Formula; Symmetry; Functional; Wave-like tunneling fraction of the lattice thermal conductivity at 300 K from the Boltzmann transport equation with r2SCAN [%]; Lattice thermal conductivity anisotropy ratio κ_max/κ_min at 300 K (BTE, r2SCAN); Lattice thermal conductivity along the least conductive direction at 300 K (BTE, r2SCAN) [W/(m K)]; r2SCAN BTE mode-averaged phonon linewidth normalized by frequency at 300 K [%]; r2SCAN direction-averaged lattice thermal conductivity κL at 300 K [W/(m K)]
BeHg3Te4; P-43m; Boltzmann equation in r²SCAN; 11.02; 1.00; 0.95; 6.00; 0.954